Computed values

formula	symmetry	theory	volume [Å³/atom]
Fe4IrRhSi2	P-4m2	HSE	12.4